crystal & system & method & remark & result \\
\hline
Co at the fcc Cu Σ9 (114)[1$\bar{1}$0] symmetric tilt GB & substituting for Cu 3.0 Å from the boundary plane, one solute atom per 1.08 nm² & r²SCAN & this method missed its lab check & dopant or impurity segregation energy, bulk Cu substitutional site as zero (negative if trapped) 0.05 eV \\
Mg-segregated Cu(111)/Ti(0001) coincidence interface & substituting on the most compressed Cu site, one solute atom per 0.66 nm², matched at 4:3 surface cells, rotated by 30°, Ti strained by -0.6% and -0.6% & r²SCAN & not checked against measurements; an idealized interface, with no sites tried inside the Ti & dopant or impurity segregation energy, bulk Cu substitutional site as zero (negative if trapped) 0.00 eV \\
manganese at the coincidence-lattice interface between the (001) faces of Cu and TiN & one solute atom per 0.83 nm², matched at 13:9 surface cells, rotated by 33.7°, TiN strained by 1.5% and 1.5% & GGA-PBEsol & not checked against measurements; an idealized interface, with no sites tried inside the TiN & lowest segregation energy, referenced to a substitutional site in bulk Cu (negative values favour segregation) -0.53 eV \\
Ag at the coincidence interface of Cu(111) with Al-terminated wurtzite AlN(0001) & substituting on the most open Cu site, one solute atom per 0.72 nm², matched at 13:9 surface cells, rotated by 13.9°, AlN strained by -2.2% and -2.2% & r²SCAN & not checked against measurements; an idealized interface, with no sites tried inside the AlN & dopant or impurity segregation energy, bulk Cu substitutional site as zero (negative if trapped) -0.27 eV \\
titanium at the coincidence-lattice interface between Cu(111) and the C-terminated ($\bar{1}$$\bar{1}$$\bar{1}$) face of cubic 3C-SiC & one solute atom per 0.72 nm², matched at 13:9 surface cells, rotated by 13.9°, SiC strained by -1.4% and -1.4% & GGA-PBEsol & not checked against measurements; an idealized interface, with no sites tried inside the SiC & lowest segregation energy, referenced to a substitutional site in bulk Cu (negative values favour segregation) -1.96 eV \\
Al at the coincidence interface of Cu(111) with bcc Ta(110) & one solute atom per 0.78 nm², matched at 14:10 surface cells, rotated by 10.2°, Ta strained by 3.1% and -2.7% & GGA-PBEsol & not checked against measurements; an idealized interface, with no sites tried inside the Ta & lowest segregation energy, referenced to a substitutional site in bulk Cu (negative values favour segregation) -0.04 eV \\
In at the coincidence interface of Cu(111) with Ta-terminated rock-salt TaN(111) & one solute atom per 0.72 nm², matched at 13:9 surface cells, rotated by 13.9°, TaN strained by -2.3% and -2.3% & RPBE & not checked against measurements; an idealized interface, with no sites tried inside the TaN; the partner has distorted & lowest segregation energy, referenced to a substitutional site in bulk Cu (negative values favour segregation) -0.38 eV \\